DFT results

Task: estimate the LDA result for the (010) facet of zirconium titanium nitride (Zr2Ti3N5) (space group Immm) (slab thickness = 8.8 Å).
Answer: density of states within about 0.2 eV of the Fermi energy 0.502 states/eV per atom

Q: What does MGGAC give for the (110) facet of magnesium palladium antimonide (MgPd2Sb) (space group Fm-3m) (slab thickness = 9.1 Å)?
A: The work function is 4.4 eV.

Q: What does PET-OMat-S (machine-learned potential) give for neutral Va_Li in lithium peroxide (space group P4_2/mnm) (32-atom cell, Li-rich growth conditions)?
A: The ΔEf is 3.7 eV.

Q: What does PET-OMat-S (machine-learned potential) give for a neutral Ge vacancy (next to 2 Ge, 4 Sc and 3 Y) in YScGe2 (space group Pmc21) (32-atom cell, from the pure elements)?
A: The ΔEf is 2.2 eV.

Task: estimate the HSE06 result for the (100) BaLaNO surface (space group Pca2_1) (slab thickness = 11.1 Å).
Answer: mean distance to the closest neighbouring atom 2.359 angstrom, film thickness (nucleus to nucleus) 8.644 angstrom and smallest interatomic separation 2.151 angstrom

Q: What does MACE-MPA-0 (machine-learned potential) give for a neutral Ba vacancy (site 1 of 2) in Ba3RuCu2O9 (space group P-3m1) (30-atom cell, from the pure elements)?
A: The ΔEf is 7.8 eV.

Q: What does LDA give for the (010) facet of barium magnesium aluminum arsenide (Ba2MgAl2As4) (space group C2/m) (slab thickness = 4.0 Å)?
A: The calculated Eg is 1.2 eV.

Task: estimate the PBEsol result for neutral Va_Ag (site 1 of 2) in AgH2SO5 (space group P-1) (36-atom supercell, elemental reference states).
Answer: ΔEf 1.1 eV

Q: What does optB88-vdW give for YRh2Zn4 intermetallic (space group P4_2/mnm) (remark: doubtful: it includes the strain energy of another functional's geometry)?
A: The E_form is -0.5 eV atom⁻¹.

Task: estimate the PBEsol result for the (11-20) facet of Co4NiAl3 intermetallic (space group R3m) (slab thickness = 6.5 Å).
Answer: mean distance to the closest neighbouring atom 2.354 angstrom, film thickness (nucleus to nucleus) 5.859 angstrom and smallest interatomic separation 2.284 angstrom

Q: What does WC give for the (110) facet of Hf2NbGa intermetallic (space group P4/mmm) (slab thickness = 12.1 Å)?
A: The density of states within about 0.2 eV of the Fermi energy is 1.170 states/eV per atom.

Task: estimate the LDA result for LiCu2TaSe2S2 (space group P2) (remark: doubtful: it includes the strain energy of another functional's geometry).
Answer: E_form -0.7 eV atom⁻¹

Task: estimate the rVV10 result for a freestanding sheet of PtTeCl2 (space group P-1) (N = 2 layers).
Answer: IP 7.1 eV

Task: estimate the r2SCAN result for neutral Va_Ni (5-fold site) in magnesium lanthanum nickel antimonide (MgLa2Ni3Sb4) (space group P-4m2) (30-site supercell).
Answer: density of states within about 0.4 eV of the Fermi energy 0.375 states/eV per atom

Q: What does HSE06 give for Ta_Pt (site 3 of 3) in tetragonal Pt3Al (space group P4/mbm) (1-in-24 replacement) (remark: doubtful: a label or description may not fit the structure that was computed)?
A: The energy of substitution is -1.4 eV.

Q: What does AM05 give for Au substituting for Pd in La2Pd2Pb (space group P4/mbm) (1 in 12) (remark: doubtful: it includes the strain energy of another functional's geometry)?
A: The energy of substitution is 0.0 eV.

Q: What does PBEsol give for a thin (001)-oriented layer of WCr2 intermetallic (about 13 Å thick, with manganese in place of the outermost chromium)?
A: The mean distance to the closest neighbouring atom is 2.462 angstrom, the thickness between the outermost atoms is 11.39 angstrom and the nearest-neighbor distance between a substituted site and the rest of the film is 2.420 angstrom.

Q: What does HSE06 give for a neutral Mo vacancy (site 1 of 4) in TaMo3 (space group P4/mmm) (32-atom cell, Ta-rich) (remark: doubtful: it includes the strain energy of another functional's geometry)?
A: The ΔEf is 3.7 eV.

Task: estimate the LDA result for neutral Va_Ba in Ba2Pd6SiP (space group R-3m) (30-atom supercell, elemental reference states) (remark: doubtful: it includes the strain energy of another functional's geometry).
Answer: ΔEf 4.5 eV

Q: What does AM05 give for a thin (100)-oriented layer of yttrium indium gallium nitride (YInGaN3) (ca. 11 Å thick, in the ordered crystal's own setting)?
A: The IP is 5.6 eV.

Q: What does PBEsol give for Ni_Si (site 2 of 3) in WGeSi (space group Fmm2) (1-in-12 replacement) (remark: doubtful: it relaxed to a cell whose proportions differ from the given one's by over 8%)?
A: The energy of substitution is 1.1 eV.

Q: What does HSE06 give for Bi_Pb in thallium lead selenide (Tl2Pb2Se3) (space group P-1) (1-in-8 replacement) (remark: doubtful: it includes the strain energy of another functional's geometry)?
A: The energy of substitution is 1.1 eV.

Q: What does LDA give for Mn_Cu in CoCuSn4 intermetallic (space group P4/mmm) (1-in-4 replacement)?
A: The density of states within about 0.4 eV of the Fermi energy is 0.549 states/eV per atom, the spin polarisation in the vicinity of the Fermi level is -9.36 % and the highest spin moment of any atom is 2.511 μ_B.

Task: estimate the HISS result for the (110) facet of NbRh4Al5 intermetallic (space group P4/mmm) (slab thickness = 8.3 Å) (remark: doubtful: the k-mesh, or the interpolation on it, may be too coarse).
Answer: work function 4.6 eV

Q: What does MS1 give for the (110) surface of BaAuO2 (space group C2/m) (20.6 Å film)?
A: The calculated Eg is 0.0 eV.

Task: estimate the PET-OMat-S (machine-learned potential) result for PdCoNiRhO6 (space group R3).
Answer: bulk elastic modulus 180 GPa

Q: What does r2SCAN give for the (100) Sc4CP2 surface (space group Pbam) (slab thickness = 12.9 Å)?
A: The density of states within about 0.2 eV of the Fermi energy is 0.755 states/eV per atom.

Task: estimate the HSE06 result for neutral H_i in Zr7C2N5 (space group P-1) (28-atom supercell, elemental reference states) (remark: doubtful: it includes the strain energy of another functional's geometry).
Answer: ΔEf 1.4 eV

Q: What does HSE06 give for neutral O_i in Mn5PtNi6 intermetallic (space group Pmmm) (24-site supercell) (remark: doubtful: the result may have an error that comes from the set-up or the analysis)?
A: The highest spin moment of any atom is 3.906 μ_B.

Task: estimate the TM result for Be3ZnCd2Se3Te3 (space group P31m).
Answer: calculated Eg 1.6 eV

Q: What does HISS give for molybdenum nickel boride (MoNiB2) (space group P2_1/m)?
A: The density of states within about 0.4 eV of the Fermi energy is 0.192 states/eV per atom.

Task: estimate the LDA result for Pb substituting for Ga (site 2 of 2) in monoclinic Ga2S3 (space group Cc) (1 in 12) (remark: doubtful: it includes the strain energy of another functional's geometry).
Answer: energy of substitution 2.3 eV